bare anatase TiO2(101) surface, reaction Ti(CH3COO)2* + CH3COOH(g) → Ti(CH3COO)3* + H* (on O) at a top Ti atom (originally bonded to 5 O), cell area 1.55 nm² by RPBE//r2SCAN+rVV10 (remark: not checked against measurements; a state may be metastable) → ligand-uptake reaction energy 0.25 eV